First-principles data

Task: estimate the r2SCAN on HSE06 geometries result for the Rh_Mg defect in MgO (charge -1, spin 1, about Oh symmetry, nucleus: Mg with 6 O at 1.97 to 2.12 Å, 4.25 Å from the atom with the most spin, mean of 6 alike).
Answer: ²⁵Mg nuclear quadrupole coupling constant -7.06 MHz and Voronoi spin population of the atom 0.006 electrons